Relaxed structures from a DFT study of the reaction Si2H6(g) → SiH3* + SiH3* (dissociative adsorption; SiH3 goes to the Al adatom and SiH3 to the Al rest atom) at an adatom and the nearest rest atom (bare Al and bare Al) on clean AlN(0001)-2×2 with Al adatoms

They can include metastable forms, forms that only their symmetry keeps from distorting, and reference structures, such as a clean host or a free molecule. Many lattices were held, and may come from another functional. Learned potentials proposed many of the starting structures, and made any amorphous part.

A slab (51 Al, 3 B, 9 F, 15 H, 48 N and 2 Si atoms), relaxed in r2SCAN+rVV10 with the first 45 atoms held:
128
Lattice="10.7519 0 0 -5.3759 9.3114 0 0 0 27.5" pbc="T T F"
F 3.006 1.156 6
F 8.248 2.026 6
F -0.502 3.026 6
F -2.37 4.259 6
F 2.872 5.129 6
F 4.874 6.13 6
F 3.006 7.363 6
F -2.504 8.233 6
F -0.502 9.234 6
B 3.584 0 6.457
B -1.792 3.104 6.457
B 3.584 6.208 6.457
H 8.96 0 6.987
H 0.896 1.552 6.987
H 6.272 1.552 6.987
H 3.584 3.104 6.987
H 0.896 4.656 6.987
H 6.272 4.656 6.987
H -1.792 6.208 6.987
H -4.48 7.76 6.987
H 0.896 7.76 6.987
N 3.584 0 7.997
N 8.96 0 7.997
N 0.896 1.552 7.997
N 6.272 1.552 7.997
N -1.792 3.104 7.997
N 3.584 3.104 7.997
N 0.896 4.656 7.997
N 6.272 4.656 7.997
N -1.792 6.208 7.997
N 3.584 6.208 7.997
N -4.48 7.76 7.997
N 0.896 7.76 7.997
Al 1.792 0 8.585
Al 7.168 0 8.585
Al -0.896 1.552 8.585
Al 4.48 1.552 8.585
Al 1.792 3.104 8.585
Al 7.168 3.104 8.585
Al -0.896 4.656 8.585
Al 4.48 4.656 8.585
Al -3.584 6.208 8.585
Al 1.792 6.208 8.585
Al -0.896 7.76 8.585
Al 4.48 7.76 8.585
N 1.786 0.006 10.464
N 7.163 -0.001 10.463
N -0.888 1.549 10.465
N 4.484 1.558 10.476
N 1.792 3.1 10.463
N 7.159 3.107 10.476
N 4.491 4.645 10.47
N -0.893 4.661 10.473
N 1.78 6.209 10.469
N 7.169 6.202 10.462
N -0.889 7.755 10.474
N 4.484 7.767 10.469
Al 8.958 0.011 11.081
Al 0.893 1.548 11.107
Al 6.274 1.554 11.096
Al 3.582 3.105 11.094
Al 8.961 3.099 11.079
Al 0.898 4.653 11.09
Al 6.273 4.656 11.11
Al -1.79 6.21 11.091
Al 3.583 6.2 11.058
Al -4.471 7.764 11.078
Al 0.897 7.759 11.106
Al -1.796 9.31 11.078
N 8.949 0.016 12.943
N 3.583 6.19 12.934
N -4.463 7.763 12.939
N 0.888 1.545 12.995
N 6.278 1.554 12.978
N 3.576 3.108 12.973
N 8.959 3.096 12.965
N 0.903 4.646 12.963
N 6.275 4.665 13.015
N -1.792 6.216 12.966
N 0.903 7.76 13.007
N -1.799 9.307 12.967
Al 4.482 7.764 13.495
Al 7.187 0.013 13.603
Al 9.843 1.543 13.625
Al 4.475 1.551 13.56
Al 1.784 3.097 13.609
Al 7.183 3.099 13.598
Al -0.894 4.654 13.566
Al 4.463 4.658 13.593
Al -3.572 6.242 13.598
Al 1.809 6.184 13.58
Al -0.906 7.761 13.591
Al -3.591 9.3 13.617
N 4.48 7.766 15.304
N 4.47 1.562 15.419
N -0.89 4.661 15.402
N 7.174 0.016 15.512
N 9.819 1.525 15.515
N 1.792 3.089 15.495
N 7.172 3.119 15.511
N 4.471 4.649 15.514
N 1.829 6.182 15.476
N -3.571 6.256 15.499
N -0.886 7.771 15.497
N -3.597 9.279 15.508
Al 6.284 4.703 15.928
Al 0.929 7.736 15.929
Al 3.563 0.008 16.108
Al 0.868 1.53 16.116
Al 6.262 1.573 16.119
Al 3.574 3.078 16.097
Al 0.89 4.647 16.147
Al 3.64 6.293 16.127
Al -1.761 3.115 16.16
Al -1.77 6.202 16.158
Al 6.151 7.762 16.182
Al 3.63 9.208 16.193
H 0.891 1.409 17.737
Al -0.892 4.673 17.973
Al 4.722 1.127 18.102
Al 4.195 7.348 18.394
Si 3.302 3.161 18.711
Si -5.29 9.279 18.685
H -0.59 1.128 19.343
H 1.973 2.888 19.304
H 3.897 4.377 19.334
H -3.912 9.185 19.267
H 4.155 2.093 19.521

A slab (51 Al, 3 B, 9 F, 15 H, 48 N and 2 Si atoms), relaxed in r2SCAN+rVV10 with the first 45 atoms held:
128
Lattice="10.7519 0 0 -5.3759 9.3114 0 0 0 30" pbc="T T F"
F 3.006 1.156 6
F 8.248 2.026 6
F -0.502 3.026 6
F -2.37 4.259 6
F 2.872 5.129 6
F 4.874 6.13 6
F 3.006 7.363 6
F -2.504 8.233 6
F -0.502 9.234 6
B 3.584 0 6.457
B -1.792 3.104 6.457
B 3.584 6.208 6.457
H 8.96 0 6.987
H 0.896 1.552 6.987
H 6.272 1.552 6.987
H 3.584 3.104 6.987
H 0.896 4.656 6.987
H 6.272 4.656 6.987
H -1.792 6.208 6.987
H -4.48 7.76 6.987
H 0.896 7.76 6.987
N 3.584 0 7.997
N 8.96 0 7.997
N 0.896 1.552 7.997
N 6.272 1.552 7.997
N -1.792 3.104 7.997
N 3.584 3.104 7.997
N 0.896 4.656 7.997
N 6.272 4.656 7.997
N -1.792 6.208 7.997
N 3.584 6.208 7.997
N -4.48 7.76 7.997
N 0.896 7.76 7.997
Al 1.792 0 8.585
Al 7.168 0 8.585
Al -0.896 1.552 8.585
Al 4.48 1.552 8.585
Al 1.792 3.104 8.585
Al 7.168 3.104 8.585
Al -0.896 4.656 8.585
Al 4.48 4.656 8.585
Al -3.584 6.208 8.585
Al 1.792 6.208 8.585
Al -0.896 7.76 8.585
Al 4.48 7.76 8.585
N 1.778 0.004 10.467
N -0.889 1.545 10.472
N 4.483 1.559 10.468
N 1.787 3.1 10.461
N 7.16 3.11 10.467
N -0.892 4.664 10.471
N 4.488 4.651 10.467
N 1.781 6.21 10.472
N 7.166 6.207 10.465
N -0.887 7.751 10.468
N 4.483 7.768 10.472
N 1.792 9.306 10.462
Al 8.96 0.004 11.093
Al 0.895 1.55 11.111
Al 6.278 1.554 11.076
Al -1.791 3.102 11.068
Al 3.58 3.11 11.078
Al 0.897 4.655 11.091
Al 6.271 4.656 11.104
Al -1.791 6.211 11.09
Al 3.583 6.206 11.065
Al -4.479 7.764 11.092
Al 0.895 7.759 11.108
Al -1.798 9.305 11.057
N 6.287 1.552 12.943
N 3.573 3.112 12.944
N 3.58 6.201 12.946
N -1.805 9.298 12.931
N 8.953 0.008 12.968
N 0.896 1.553 13.009
N 8.959 3.1 12.951
N 0.903 4.649 12.964
N 6.271 4.658 12.999
N -1.796 6.215 12.964
N -4.476 7.761 12.965
N 0.895 7.764 13.01
Al 4.477 1.546 13.508
Al 7.174 0.022 13.6
Al 9.839 1.556 13.601
Al 1.804 3.115 13.609
Al 7.178 3.09 13.579
Al -0.897 4.655 13.563
Al 4.459 4.651 13.582
Al -3.578 6.223 13.591
Al 1.801 6.189 13.58
Al -0.92 7.769 13.591
Al 4.476 7.757 13.561
Al -3.573 9.298 13.602
N 4.483 1.536 15.32
N -0.895 4.66 15.397
N 4.469 7.755 15.394
N 7.161 0.026 15.511
N 9.838 1.553 15.502
N 1.811 3.109 15.51
N 7.175 3.095 15.48
N 4.461 4.642 15.481
N -3.581 6.22 15.489
N 1.795 6.19 15.479
N -0.915 7.777 15.499
N -3.575 9.297 15.506
Al 6.265 4.655 15.927
Al 0.895 7.755 15.911
Al 0.896 1.549 15.964
Al 6.205 1.581 16.129
Al 3.59 6.213 16.141
Al 3.609 0.065 16.159
Al 3.633 3.033 16.16
Al -1.784 3.133 16.158
Al 0.872 4.651 16.154
Al -1.783 6.198 16.153
Al 6.237 7.755 16.155
Al 3.591 9.287 16.162
H 0.849 1.651 17.742
Al -0.917 4.686 17.967
Al 4.456 7.718 17.96
Al 4.528 1.557 18.05
Si 1.178 1.525 19.206
H 1.557 0.115 19.444
H 3.071 4.299 19.43
H -0.128 1.834 19.847
H 4.315 2.061 19.784
Si 2.96 2.882 19.83
H 2.908 2.858 21.332

A slab (51 Al, 3 B, 9 F, 15 H, 48 N and 2 Si atoms), relaxed in r2SCAN+rVV10 with the first 45 atoms held:
128
Lattice="10.7519 0 0 -5.3759 9.3114 0 0 0 30" pbc="T T F"
F 3.006 1.156 6
F 8.248 2.026 6
F -0.502 3.026 6
F -2.37 4.259 6
F 2.872 5.129 6
F 4.874 6.13 6
F 3.006 7.363 6
F -2.504 8.233 6
F -0.502 9.234 6
B 3.584 0 6.457
B -1.792 3.104 6.457
B 3.584 6.208 6.457
H 8.96 0 6.987
H 0.896 1.552 6.987
H 6.272 1.552 6.987
H 3.584 3.104 6.987
H 0.896 4.656 6.987
H 6.272 4.656 6.987
H -1.792 6.208 6.987
H -4.48 7.76 6.987
H 0.896 7.76 6.987
N 3.584 0 7.997
N 8.96 0 7.997
N 0.896 1.552 7.997
N 6.272 1.552 7.997
N -1.792 3.104 7.997
N 3.584 3.104 7.997
N 0.896 4.656 7.997
N 6.272 4.656 7.997
N -1.792 6.208 7.997
N 3.584 6.208 7.997
N -4.48 7.76 7.997
N 0.896 7.76 7.997
Al 1.792 0 8.585
Al 7.168 0 8.585
Al -0.896 1.552 8.585
Al 4.48 1.552 8.585
Al 1.792 3.104 8.585
Al 7.168 3.104 8.585
Al -0.896 4.656 8.585
Al 4.48 4.656 8.585
Al -3.584 6.208 8.585
Al 1.792 6.208 8.585
Al -0.896 7.76 8.585
Al 4.48 7.76 8.585
N 1.779 0.004 10.466
N -0.886 1.546 10.472
N 4.483 1.559 10.47
N 1.787 3.1 10.459
N 7.161 3.108 10.469
N -0.892 4.661 10.472
N 4.491 4.652 10.466
N -3.584 6.207 10.465
N 1.782 6.208 10.471
N -0.886 7.751 10.467
N 4.485 7.769 10.471
N 1.793 9.307 10.463
Al 8.963 0.005 11.093
Al 0.897 1.55 11.115
Al 6.278 1.554 11.079
Al 3.578 3.113 11.075
Al 8.961 3.1 11.073
Al 0.898 4.653 11.093
Al 6.274 4.655 11.105
Al -1.789 6.209 11.089
Al 3.584 6.207 11.063
Al -4.477 7.765 11.093
Al 0.896 7.757 11.105
Al -1.799 9.303 11.057
N 3.571 3.122 12.94
N 3.582 6.203 12.943
N -1.802 9.295 12.933
N 8.957 0.01 12.966
N 0.903 1.551 13.013
N 6.28 1.55 12.951
N 8.957 3.094 12.957
N 0.903 4.645 12.966
N 6.277 4.656 13.002
N -1.792 6.213 12.962
N -4.471 7.764 12.967
N 0.899 7.759 13.002
Al 4.464 1.553 13.491
Al 7.177 0.015 13.589
Al 9.848 1.553 13.612
Al 1.805 3.113 13.623
Al 7.178 3.087 13.592
Al -0.896 4.651 13.564
Al 4.464 4.658 13.578
Al -3.573 6.225 13.591
Al 1.804 6.187 13.581
Al -0.912 7.762 13.585
Al 4.478 7.758 13.559
Al -3.569 9.299 13.617
N 4.44 1.558 15.31
N -0.9 4.654 15.395
N 4.473 7.757 15.387
N 7.162 0.019 15.495
N 9.85 1.552 15.509
N 1.827 3.111 15.525
N 7.154 3.074 15.505
N 4.475 4.654 15.478
N -3.573 6.223 15.487
N 1.8 6.185 15.478
N -0.899 7.771 15.497
N -3.547 9.295 15.526
Al 6.277 4.664 15.934
Al 0.911 7.746 15.934
Al 0.905 1.55 16.032
Al 3.655 0.061 16.12
Al 6.164 1.536 16.091
Al 3.651 3.065 16.141
Al -1.783 3.125 16.164
Al 0.87 4.65 16.16
Al -1.778 6.191 16.16
Al 3.595 6.221 16.15
Al 6.237 7.754 16.158
Al 3.597 9.287 16.158
H 1.029 1.536 17.742
Al -0.907 4.677 17.974
Al 4.455 7.73 17.967
Al 4.762 1.664 18.224
Si 2.346 1.296 18.596
H -3.475 9.297 19.138
H 1.957 2.34 19.587
Si 4.687 1.454 20.691
H 5.999 0.888 21.112
H 3.637 0.552 21.241
H 4.509 2.776 21.349

A slab (51 Al, 3 B, 9 F, 15 H, 48 N and 2 Si atoms), relaxed in r2SCAN+rVV10 with the first 45 atoms held:
128
Lattice="10.7519 0 0 -5.3759 9.3114 0 0 0 30" pbc="T T F"
F 3.006 1.156 6
F 8.248 2.026 6
F -0.502 3.026 6
F -2.37 4.259 6
F 2.872 5.129 6
F 4.874 6.13 6
F 3.006 7.363 6
F -2.504 8.233 6
F -0.502 9.234 6
B 3.584 0 6.457
B -1.792 3.104 6.457
B 3.584 6.208 6.457
H 8.96 0 6.987
H 0.896 1.552 6.987
H 6.272 1.552 6.987
H 3.584 3.104 6.987
H 0.896 4.656 6.987
H 6.272 4.656 6.987
H -1.792 6.208 6.987
H -4.48 7.76 6.987
H 0.896 7.76 6.987
N 3.584 0 7.997
N 8.96 0 7.997
N 0.896 1.552 7.997
N 6.272 1.552 7.997
N -1.792 3.104 7.997
N 3.584 3.104 7.997
N 0.896 4.656 7.997
N 6.272 4.656 7.997
N -1.792 6.208 7.997
N 3.584 6.208 7.997
N -4.48 7.76 7.997
N 0.896 7.76 7.997
Al 1.792 0 8.585
Al 7.168 0 8.585
Al -0.896 1.552 8.585
Al 4.48 1.552 8.585
Al 1.792 3.104 8.585
Al 7.168 3.104 8.585
Al -0.896 4.656 8.585
Al 4.48 4.656 8.585
Al -3.584 6.208 8.585
Al 1.792 6.208 8.585
Al -0.896 7.76 8.585
Al 4.48 7.76 8.585
N 1.783 0.003 10.469
N -0.886 1.546 10.468
N 4.483 1.558 10.47
N 1.79 3.1 10.462
N 7.16 3.109 10.468
N 4.489 4.65 10.469
N -0.893 4.665 10.47
N 1.781 6.211 10.469
N 7.167 6.207 10.465
N -0.89 7.754 10.471
N 4.486 7.768 10.47
N 1.791 9.308 10.463
Al 8.962 0.005 11.087
Al 0.897 1.549 11.11
Al 6.274 1.555 11.082
Al -1.791 3.101 11.066
Al 3.583 3.107 11.086
Al 0.898 4.655 11.088
Al 6.273 4.657 11.104
Al -1.792 6.212 11.093
Al 3.583 6.207 11.062
Al -4.475 7.764 11.094
Al 0.893 7.758 11.104
Al -1.796 9.309 11.071
N 8.961 3.097 12.948
N 3.579 6.204 12.942
N 8.956 0.009 12.957
N 0.899 1.551 13.007
N 6.28 1.553 12.954
N 3.578 3.111 12.956
N 0.904 4.651 12.96
N 6.276 4.661 13.001
N -1.797 6.216 12.967
N -4.471 7.762 12.969
N 0.892 7.76 13.001
N -1.798 9.307 12.956
Al 7.176 0.014 13.583
Al 4.48 1.554 13.551
Al 9.843 1.553 13.599
Al 1.8 3.114 13.606
Al 7.182 3.092 13.58
Al -0.896 4.653 13.559
Al 4.464 4.659 13.576
Al -3.576 6.225 13.605
Al 1.8 6.192 13.581
Al -0.915 7.764 13.598
Al 4.476 7.76 13.552
Al -3.575 9.301 13.616
N 4.487 1.56 15.382
N -0.896 4.656 15.391
N 4.469 7.758 15.382
N 7.172 0.011 15.478
N 9.844 1.548 15.498
N 1.802 3.112 15.502
N 7.183 3.095 15.48
N 4.468 4.659 15.472
N -3.582 6.224 15.51
N 1.795 6.192 15.479
N -0.912 7.767 15.505
N -3.576 9.299 15.52
Al 6.27 4.65 15.944
Al 0.9 7.758 15.945
Al 0.895 1.554 15.998
Al 6.257 1.553 16.133
Al 3.607 3.089 16.143
Al 3.592 6.222 16.133
Al 3.588 9.286 16.145
Al 3.611 0.044 16.156
Al -1.776 3.128 16.155
Al 0.869 4.655 16.154
Al -1.776 6.182 16.162
Al 6.221 7.759 16.155
H -2.657 7.702 17.696
H 0.854 1.625 17.781
Al 4.545 1.609 17.961
Al -0.891 4.654 17.973
Al 4.403 7.732 17.963
Si 1.237 0.968 19.103
Si -2.983 8.263 19.05
H 2.007 2.068 19.749
H -0.099 0.861 19.755
H -3.78 7.217 19.76
H -1.677 8.421 19.762

A slab (51 Al, 3 B, 9 F, 15 H, 48 N and 2 Si atoms), relaxed in r2SCAN+rVV10 with the first 45 atoms held:
128
Lattice="10.7519 0 0 -5.3759 9.3114 0 0 0 30" pbc="T T F"
F 3.006 1.156 6
F 8.248 2.026 6
F -0.502 3.026 6
F -2.37 4.259 6
F 2.872 5.129 6
F 4.874 6.13 6
F 3.006 7.363 6
F -2.504 8.233 6
F -0.502 9.234 6
B 3.584 0 6.457
B -1.792 3.104 6.457
B 3.584 6.208 6.457
H 8.96 0 6.987
H 0.896 1.552 6.987
H 6.272 1.552 6.987
H 3.584 3.104 6.987
H 0.896 4.656 6.987
H 6.272 4.656 6.987
H -1.792 6.208 6.987
H -4.48 7.76 6.987
H 0.896 7.76 6.987
N 3.584 0 7.997
N 8.96 0 7.997
N 0.896 1.552 7.997
N 6.272 1.552 7.997
N -1.792 3.104 7.997
N 3.584 3.104 7.997
N 0.896 4.656 7.997
N 6.272 4.656 7.997
N -1.792 6.208 7.997
N 3.584 6.208 7.997
N -4.48 7.76 7.997
N 0.896 7.76 7.997
Al 1.792 0 8.585
Al 7.168 0 8.585
Al -0.896 1.552 8.585
Al 4.48 1.552 8.585
Al 1.792 3.104 8.585
Al 7.168 3.104 8.585
Al -0.896 4.656 8.585
Al 4.48 4.656 8.585
Al -3.584 6.208 8.585
Al 1.792 6.208 8.585
Al -0.896 7.76 8.585
Al 4.48 7.76 8.585
N 1.78 0.005 10.467
N -0.888 1.546 10.471
N 4.484 1.561 10.468
N 1.787 3.101 10.461
N 7.16 3.11 10.468
N -0.892 4.662 10.471
N 4.49 4.651 10.469
N 1.783 6.209 10.472
N 7.165 6.206 10.466
N -0.887 7.752 10.467
N 4.485 7.767 10.471
N 1.793 9.307 10.462
Al 8.963 0.004 11.092
Al 0.895 1.551 11.112
Al 6.278 1.554 11.077
Al 3.58 3.111 11.08
Al 8.959 3.101 11.072
Al 0.898 4.655 11.092
Al 6.271 4.654 11.108
Al -1.791 6.21 11.087
Al 3.585 6.206 11.069
Al -4.478 7.765 11.091
Al 0.896 7.758 11.104
Al -1.796 9.308 11.058
N 6.288 1.55 12.945
N 3.571 3.117 12.947
N -1.8 9.304 12.935
N 8.959 0.006 12.965
N 0.898 1.554 13.01
N 8.956 3.097 12.957
N 0.902 4.652 12.965
N 6.272 4.654 13.011
N -1.796 6.215 12.959
N 3.584 6.201 12.952
N -4.472 7.764 12.965
N 0.897 7.76 13.001
Al 4.479 1.554 13.515
Al 7.178 0.015 13.587
Al 9.841 1.554 13.605
Al 1.802 3.117 13.612
Al 7.177 3.083 13.595
Al -0.899 4.655 13.562
Al 4.458 4.651 13.592
Al -3.576 6.226 13.588
Al 1.802 6.192 13.585
Al -0.916 7.768 13.582
Al 4.481 7.757 13.565
Al -3.568 9.302 13.605
N 4.485 1.562 15.327
N -0.906 4.66 15.396
N 4.482 7.754 15.4
N 7.175 0.009 15.487
N 9.841 1.552 15.507
N 1.802 3.116 15.514
N 7.166 3.079 15.507
N 4.463 4.639 15.498
N -3.58 6.225 15.486
N 1.799 6.193 15.485
N -0.912 7.773 15.481
N -3.563 9.306 15.508
Al 6.273 4.659 15.915
Al 0.893 7.757 15.922
Al 0.897 1.552 15.97
Al 6.209 1.528 16.136
Al -1.783 6.204 16.144
Al 3.632 0.065 16.165
Al 3.613 3.039 16.164
Al -1.783 3.13 16.166
Al 0.862 4.661 16.159
Al 3.595 6.217 16.154
Al 6.25 7.765 16.158
Al 3.593 9.282 16.161
H 0.886 1.442 17.767
Al -0.918 4.703 17.965
Al 4.459 7.729 17.971
Al 4.528 1.542 18.051
Si 1.201 1.638 19.227
H 1.569 3.053 19.446
H -2.307 8.188 19.597
H 4.345 1.075 19.813
Si 2.973 0.31 19.936
H -0.1 1.324 19.878
H 2.927 0.425 21.433

A slab (51 Al, 3 B, 9 F, 15 H, 48 N and 2 Si atoms), relaxed in r2SCAN+rVV10 with the first 45 atoms held:
128
Lattice="10.7519 0 0 -5.3759 9.3114 0 0 0 30" pbc="T T F"
F 3.006 1.156 6
F 8.248 2.026 6
F -0.502 3.026 6
F -2.37 4.259 6
F 2.872 5.129 6
F 4.874 6.13 6
F 3.006 7.363 6
F -2.504 8.233 6
F -0.502 9.234 6
B 3.584 0 6.457
B -1.792 3.104 6.457
B 3.584 6.208 6.457
H 8.96 0 6.987
H 0.896 1.552 6.987
H 6.272 1.552 6.987
H 3.584 3.104 6.987
H 0.896 4.656 6.987
H 6.272 4.656 6.987
H -1.792 6.208 6.987
H -4.48 7.76 6.987
H 0.896 7.76 6.987
N 3.584 0 7.997
N 8.96 0 7.997
N 0.896 1.552 7.997
N 6.272 1.552 7.997
N -1.792 3.104 7.997
N 3.584 3.104 7.997
N 0.896 4.656 7.997
N 6.272 4.656 7.997
N -1.792 6.208 7.997
N 3.584 6.208 7.997
N -4.48 7.76 7.997
N 0.896 7.76 7.997
Al 1.792 0 8.585
Al 7.168 0 8.585
Al -0.896 1.552 8.585
Al 4.48 1.552 8.585
Al 1.792 3.104 8.585
Al 7.168 3.104 8.585
Al -0.896 4.656 8.585
Al 4.48 4.656 8.585
Al -3.584 6.208 8.585
Al 1.792 6.208 8.585
Al -0.896 7.76 8.585
Al 4.48 7.76 8.585
N 1.779 0.004 10.467
N -0.888 1.545 10.472
N 4.485 1.559 10.468
N 1.788 3.1 10.461
N 7.162 3.11 10.467
N -0.891 4.664 10.471
N 4.49 4.651 10.466
N -3.584 6.207 10.465
N 1.782 6.21 10.472
N -0.886 7.751 10.468
N 4.484 7.768 10.471
N 1.793 9.306 10.462
Al 8.961 0.004 11.094
Al 0.896 1.551 11.112
Al 6.28 1.554 11.076
Al -1.79 3.102 11.069
Al 3.581 3.11 11.078
Al 0.898 4.655 11.092
Al 6.273 4.656 11.104
Al -1.79 6.211 11.091
Al 3.584 6.206 11.065
Al -4.478 7.763 11.092
Al 0.896 7.759 11.109
Al -1.797 9.305 11.057
N 6.29 1.552 12.943
N 3.575 3.113 12.944
N 3.582 6.201 12.946
N -1.803 9.298 12.932
N 8.955 0.008 12.968
N 0.898 1.553 13.01
N -1.79 3.099 12.952
N 0.904 4.649 12.965
N 6.274 4.658 12.999
N -1.795 6.215 12.965
N -4.473 7.761 12.965
N 0.897 7.764 13.01
Al 4.48 1.547 13.508
Al 7.175 0.022 13.601
Al 9.842 1.555 13.602
Al 1.806 3.114 13.611
Al 7.181 3.091 13.581
Al -0.895 4.655 13.565
Al 4.462 4.651 13.582
Al -3.577 6.223 13.593
Al 1.803 6.189 13.58
Al -0.918 7.768 13.593
Al 4.477 7.757 13.561
Al -3.571 9.299 13.603
N 4.487 1.537 15.32
N -0.894 4.661 15.399
N 4.469 7.752 15.393
N 7.163 0.024 15.512
N 9.842 1.551 15.505
N 1.814 3.108 15.514
N 7.178 3.096 15.481
N 4.465 4.64 15.481
N -3.578 6.22 15.492
N 1.796 6.189 15.479
N -0.914 7.776 15.5
N -3.574 9.297 15.508
Al 6.268 4.655 15.933
Al 0.897 7.753 15.914
Al 0.898 1.549 15.971
Al 6.208 1.581 16.13
Al 3.592 6.209 16.14
Al 3.611 0.066 16.158
Al 3.636 3.033 16.162
Al -1.781 3.132 16.161
Al 0.874 4.651 16.154
Al -1.78 6.199 16.157
Al 6.238 7.754 16.156
Al 3.592 9.284 16.162
H 0.86 1.597 17.764
Al -0.913 4.687 17.969
Al 4.456 7.715 17.961
Al 4.532 1.556 18.053
Si 1.191 1.505 19.231
H 3.059 4.291 19.446
H 1.563 0.097 19.499
H 4.335 2.064 19.788
Si 2.972 2.871 19.839
H -0.108 1.829 19.879
H 2.927 2.833 21.341

A slab (51 Al, 3 B, 9 F, 15 H, 48 N and 2 Si atoms), relaxed in r2SCAN+rVV10 with the first 45 atoms held:
128
Lattice="10.7519 0 0 -5.3759 9.3114 0 0 0 30" pbc="T T F"
F 3.006 1.156 6
F 8.248 2.026 6
F -0.502 3.026 6
F -2.37 4.259 6
F 2.872 5.129 6
F 4.874 6.13 6
F 3.006 7.363 6
F -2.504 8.233 6
F -0.502 9.234 6
B 3.584 0 6.457
B -1.792 3.104 6.457
B 3.584 6.208 6.457
H 8.96 0 6.987
H 0.896 1.552 6.987
H 6.272 1.552 6.987
H 3.584 3.104 6.987
H 0.896 4.656 6.987
H 6.272 4.656 6.987
H -1.792 6.208 6.987
H -4.48 7.76 6.987
H 0.896 7.76 6.987
N 3.584 0 7.997
N 8.96 0 7.997
N 0.896 1.552 7.997
N 6.272 1.552 7.997
N -1.792 3.104 7.997
N 3.584 3.104 7.997
N 0.896 4.656 7.997
N 6.272 4.656 7.997
N -1.792 6.208 7.997
N 3.584 6.208 7.997
N -4.48 7.76 7.997
N 0.896 7.76 7.997
Al 1.792 0 8.585
Al 7.168 0 8.585
Al -0.896 1.552 8.585
Al 4.48 1.552 8.585
Al 1.792 3.104 8.585
Al 7.168 3.104 8.585
Al -0.896 4.656 8.585
Al 4.48 4.656 8.585
Al -3.584 6.208 8.585
Al 1.792 6.208 8.585
Al -0.896 7.76 8.585
Al 4.48 7.76 8.585
N 1.785 0.007 10.463
N 7.162 0 10.462
N -0.888 1.549 10.464
N 4.484 1.559 10.476
N 1.791 3.1 10.464
N 7.159 3.106 10.475
N 4.49 4.644 10.469
N -0.893 4.661 10.472
N 1.779 6.21 10.469
N 7.169 6.202 10.461
N -0.889 7.755 10.473
N 4.483 7.768 10.467
Al 3.578 -0.001 11.076
Al 8.957 0.012 11.077
Al 0.892 1.548 11.108
Al 6.273 1.554 11.097
Al 3.582 3.105 11.095
Al 8.961 3.099 11.077
Al 0.897 4.653 11.09
Al 6.273 4.655 11.108
Al -1.789 6.21 11.088
Al 3.582 6.2 11.053
Al -4.471 7.765 11.073
Al 0.896 7.76 11.106
N 8.948 0.017 12.94
N 3.583 6.191 12.927
N -4.463 7.764 12.933
N 0.887 1.545 12.996
N 6.278 1.554 12.98
N 3.575 3.108 12.972
N 8.958 3.096 12.963
N 0.902 4.646 12.962
N 6.275 4.664 13.01
N -1.791 6.215 12.962
N 0.903 7.761 13.005
N -1.801 9.308 12.965
Al 4.481 7.764 13.49
Al 7.188 0.014 13.603
Al 9.841 1.544 13.624
Al 4.474 1.551 13.561
Al 1.783 3.097 13.608
Al 7.183 3.1 13.596
Al -0.895 4.654 13.565
Al 4.462 4.658 13.587
Al -3.573 6.242 13.588
Al 1.809 6.183 13.573
Al -0.908 7.762 13.584
Al -3.593 9.299 13.617
N 4.481 7.766 15.299
N 4.47 1.561 15.42
N -0.891 4.661 15.401
N 7.176 0.014 15.515
N 9.817 1.526 15.513
N 1.792 3.089 15.494
N 7.17 3.121 15.51
N 4.47 4.65 15.506
N 1.828 6.182 15.469
N -3.569 6.256 15.487
N -0.888 7.772 15.491
N -3.599 9.278 15.508
Al 6.283 4.708 15.927
Al 0.926 7.733 15.92
Al 3.561 0.008 16.106
Al 0.866 1.53 16.115
Al 6.264 1.574 16.119
Al 3.575 3.08 16.093
Al 0.889 4.648 16.145
Al 3.638 6.293 16.12
Al -1.763 3.117 16.16
Al -1.772 6.203 16.152
Al 6.152 7.756 16.177
Al 3.635 9.207 16.189
H 0.873 1.416 17.736
Al -0.894 4.679 17.969
Al 4.719 1.132 18.098
Al 4.232 7.318 18.389
Si 3.304 3.171 18.702
Si -5.308 9.286 18.677
H -0.623 1.124 19.336
H 1.975 2.901 19.292
H 3.901 4.39 19.32
H -3.929 9.205 19.259
H 4.155 2.106 19.517
